Simulation summary

formula  case  method  remark  maximum stable charge state, q_max [e]
rhombohedral MoS2  substitutional fluorine on the sulfur site, Wyckoff 3a site, 3-fold coordinated by Mo, mean neighbour distance 2.40 Å  HSE06 hybrid DFT  this method missed its lab check  1